- amorphous SiO2 with 4.1 OH/nm², band of the Si-O stretch of O bonded to Ru and Si (one mode per cell) at the reacting site before the step O-H* + O-Ru(C5H5)* → (O)2Ru* + CpH (earlier: RuCp2 binds at O-H and loses Cp as CpH), slab model with a cell area of 1.5 nm²: GGA-PBEsol (remark: such values missed their lab check in r2SCAN+rVV10; one small patch, and a learned potential made the glass) harmonic wavenumber 1071 cm-1
- otherwise H-covered Si(001)-2×1, band of the symmetric Ge-H stretch of GeH3 bonded to Si (one mode per cell) at the reacting site after the step Ge2H6(g) → GeH3* + GeH3* (at the two atoms of one dimer (bare Si and bare Sn)), 2.4 nm² cell: rev-vdW-DF2 (remark: the product may have lower forms) harmonic wavenumber 2032 cm-1
- a-Si3N4 surface model with NH2 and NH terminations (areal densities of 4.3 and 4.3 nm⁻², respectively), band of the symmetric C-H stretch of CH3 bonded to Si (3 modes per cell) at the reacting site after the step N-H* + SiMe3(NMe2) → N-SiMe3* + HNMe2, slab model with a cell area of 1.2 nm²: GGA-PBEsol (remark: such values missed their lab check in r2SCAN+rVV10; one small patch, and a learned potential made the glass; the product may have lower forms) harmonic wavenumber (intensity-weighted mean) 2930 cm-1
- baddeleyite-type hafnium oxide, calcium at the hafnium position adjacent to sulfur at the oxygen position, charge +4, at a 3-fold site of O, C1 symmetry, local vibrational mode: the 2nd highest of 3: r²SCAN (remark: its lab check passed, but had no case like this; the structure may be metastable in r2SCAN) harmonic wavenumber 876 cm-1, harmonic wavenumber (³⁴S in place of ³²S at the defect's S) 870 cm-1
- aluminum nitride, yttrium at the aluminum position adjacent to hydrogen at an interstitial site, charge -1, Cs symmetry, local vibrational mode: the 3rd highest of 3: r²SCAN harmonic wavenumber 1291 cm-1, harmonic wavenumber (D in place of the defect's H) 955 cm-1